Compound & Symmetry & Theory & Bulk resistivity times mean free path along the axis where the product is largest [×10⁻¹⁶ Ω m²] \\
\hline
LaCrZr2N4 & Cmcm & DFT (r2SCAN) & 111 \\